Calculated properties

## tetragonal perovskite BaTiO3, Au interstitial
r2SCAN with HSE06 band edges results
remark: the perfect host is probably unstable at 0 K; a further charge may be stable; a lower state may be missing
highest stable charge: 3 e
lowest stable charge: 1 e

## reaction Ni(CH2CHCH2)(Cp)* → Ni(CH2CCH2)(Cp)* + H* on Si-terminated NiSi2(111) precovered with 15.6 Ni per nm², cell cross-section 1.15 nm^2
r2SCAN+rVV10//rev-vdW-DF2 results
remark: the same calculation in rev-vdW-DF2 missed its lab check on clean surfaces' barriers
activation barrier from the adsorbed reactant: 1.14 eV
energy of the transition state relative to the gas-phase reactant: -1.68 eV

## dissociation of adsorbed CH3N(CH3)CHCH into adsorbed CH3N(CH2)CHCH and H on the Co/Si-terminated CoSi2(110) surface
rev-vdW-DF2 results
remark: this method missed its lab check
activation barrier from the adsorbed reactant: 0.96 eV

## Y atom dissolved interstitially in amorphous Ta4N, atom relaxed after insertion at the largest voids, unweighted mean over sites
PBEsol on r2SCAN geometries results
remark: the same calculation in r2SCAN missed its lab check; a learned potential made the glass; single hops understate the barrier to diffusion
barrier of the easiest single hop: 2.68 eV
solution energy at the easiest hop's saddle (against bulk Y): 3.81 eV

## SiF4 adsorbed on the bare (0001) facet of Ti, intact molecule, surface coverage 0.84 nm^-2
r2SCAN+rVV10 results
remark: the slab's magnetism is unchecked; the slab's magnetism is probably much exaggerated; at best metastable, as a reacted form is lower in r2SCAN+rVV10
deformation energy of the surface: 0.18 eV
deformation energy of the adsorbate: 3.44 eV
interaction energy of the deformed adsorbate and surface: -4.83 eV
nonlocal dispersion term of the adsorption energy: -0.26 eV
zero-point energy change on adsorption: -0.03 eV
highest harmonic wavenumber of the adsorbate: 901 cm-1

## a Si dangling bond (backed by three O) near the interface of SiO2 on Si0.75Ge0.25(001) strained to Si, 3.6 Å into the amorphous SiO2 from interface 2, total charge 0, reaction: Si-H + NH3 → Si-NH2 + H2
r2SCAN + harmonic transition-state theory results
remark: one path at one site in one model; the reactants have a lower arrangement; only H's modes are counted; no tunnelling; not checked against measurements
kinetic isotope effect on the forward rate, hydrogen over deuterium (at 125 °C): 4.9
kinetic isotope effect on the forward rate, hydrogen over deuterium (at 400 °C): 2.7

## (001)-oriented polar orthorhombic Hf0.5Zr0.5O2 (space group Pca2_1) between short-circuited titanium-terminated TiN(111) electrodes, 8 cation planes thick, ordered alloy, rock-salt TiN strained to fit the film, abrupt single-domain model, polarization counted from cubic fluorite, with W in place of the metal of the electrode's first plane at its top interface, at the bottom electrode
LDA on r2SCAN+rVV10 geometries results
remark: the same calculation in r2SCAN+rVV10 missed its lab check; includes any change in the interface's bonding
change in the electron barrier on polarization switching (pointing away from the electrode minus toward it): 0.47 eV

## lanthanum and niobium co-doped HfO2, antipolar orthorhombic phase (Pbca), at 6.25% and 6.25% of cation sites, respectively, film constrained in plane to the (001) net of the polar phase, biaxially strained by -2%, own lowest-energy orientation, alloy modeled by one Hf28La2Nb2O64 SQS
r2SCAN+rVV10 results
effective coordination number of La: 6.9
mean bond length of La: 2.370 Å
effective coordination number of Hf: 6.8
mean bond length of Hf: 2.136 Å
effective coordination number of Nb: 6.6
mean bond length of Nb: 2.053 Å